Simulation summary

* Pd2Pt2Al in C2/m: MACE-MPA-0 (machine-learned potential) B0 190 GPa
* HgSiS in Pmn2_1: PET-OMAD-S (machine-learned potential) mean atomic volume 20.2 Å³ per atom
* Zn5S3Te2 in C2, +3% uniaxial strain along [010]: r²SCAN lowest zone-center optical phonon frequency (negative if imaginary) 75.86 cm⁻¹
* Rh3Sn in I4/mmm, (100) plane strained biaxially by -3%, remaining dimensions unchanged: r²SCAN electronic DOS in a window of about ±0.2 eV centered on the Fermi energy 1.205 states/eV per atom, mean magnitude of the group velocity on the Fermi surface 2.237 10⁵ m/s, strain-induced change in total energy 46.56 meV atom⁻¹, avg. in-plane stress (+ = tension) -17.95 GPa
* Au3SF2 in Immm, +0.8% uniaxial strain along [100]: PBEsol+D3(BJ) electronic DOS in a window of about ±0.2 eV centered on the Fermi energy 0.249 states/eV per atom
* LaFClI in R3m: SevenNet-l3i5+D3(BJ) (machine-learned potential) mean atomic volume 27.5 Å³ per atom
* In2Al2PAs3 in Cm: r²SCAN heat of formation -0.51 eV atom⁻¹
* Zr2N in R-3m: LDA calculated Eg 0.00 eV
* InGaSb2 in Cm: HSE06 calculated Eg 0.32 eV; vs expt.: Ga0.5In0.5Sb (alloy, F-43m): band gap = 0.34 eV
* Ag2SiSe3 in P2_1/c: r²SCAN mean atomic volume 24.4 Å³ per atom
* FeCu4S4 in I-42m, external pressure of 1.5 GPa: HSE06 mean atomic volume 16.9 Å³ per atom
* HfNiZn2 in F-43m: LDA heat of formation -0.32 eV atom⁻¹